The reaction PH3(g) → PH2* + H* (dissociative adsorption) at the two atoms of the upper terrace's last dimer (bare Si and bare Si) on otherwise H-terminated Si(001)-(2×1) with rebonded SB steps (4.73 nm² supercell) was studied in transition-state theory on RPBE//r²SCAN+rVV10 (remark: r2SCAN+rVV10 missed its lab check on barriers), where its log10 of the number of barrier crossings per second per free site from the gas at 1 Torr, 400 °C equals 1.9, its log10 of the number of barrier crossings per second per free site from the gas at 1 Torr, 600 °C equals 2.0, its log10 of the number of barrier crossings per second per free site from the gas at 1 Torr, 800 °C equals 2.1, its log10 of the number of barrier crossings per second per free site from the gas at 1 Torr, 1000 °C equals 2.3, its base-10 logarithm of the rate constant (s⁻¹) at 400 °C, with the adsorbed state as the initial state equals 9.2 and its base-10 logarithm of the rate constant (s⁻¹) at 600 °C, with the adsorbed state as the initial state equals 10.0.

Within transition-state theory on HSE06-D3(BJ)//r²SCAN+rVV10, the etch step (*O)3Si(OH) + HF(g) → (*O)3SiF + H2O(g) (HF replacing OH, with a neighbouring group of the surface as the proton's relay) on a-SiO2, surface OH number density = 4.1 per nm² (initial first coordination shell of one Si: four O neighbors at 1.60, 1.63, 1.64, 1.64 Å, in-plane cell area 1.45 nm²) (remark: r2SCAN+rVV10 missed its lab check on barriers; one patch of a glass that a learned potential made; one site of one small amorphous model; the surface is metastable, as it has a lower form) is found to have a common logarithm of the reaction frequency per free site in s⁻¹ at 25 °C, gas supplied at 1 Torr of -16.2, a common logarithm of the reaction frequency per free site in s⁻¹ at 250 °C, gas supplied at 1 Torr of -8.6, a common logarithm of the reaction frequency per free site in s⁻¹ at 600 °C, gas supplied at 1 Torr of -4.6, a base-10 logarithm of the forward rate constant in s⁻¹ at 25 °C, with the adsorbed state as the initial state of -14.3, a base-10 logarithm of the forward rate constant in s⁻¹ at 250 °C, with the adsorbed state as the initial state of -3.1 and a base-10 logarithm of the forward rate constant in s⁻¹ at 600 °C, with the adsorbed state as the initial state of 2.8.

The reaction Ge2H6(g) + H* → GeH3* + GeH4(g) (exchange with a surface group; the molecule's Ge atom gives one of its own H atoms to the leaving group, and takes the surface's) at a surface Ge atom next to Ge on H-passivated Si(001)-(2×1) (2.36 nm² supercell) was studied in transition-state theory on r²SCAN+rVV10 (remark: not checked against measurements), where its log10 of the number of barrier crossings per second per free site from the gas at 1 Torr, 400 °C equals -6.6, its log10 of the number of barrier crossings per second per free site from the gas at 1 Torr, 600 °C equals -4.2, its log10 of the number of barrier crossings per second per free site from the gas at 1 Torr, 800 °C equals -2.7, its log10 of the number of barrier crossings per second per free site from the gas at 1 Torr, 1000 °C equals -1.7, its base-10 logarithm of the rate constant (s⁻¹) at 400 °C, with the adsorbed state as the initial state equals 2.2 and its base-10 logarithm of the rate constant (s⁻¹) at 600 °C, with the adsorbed state as the initial state equals 4.8.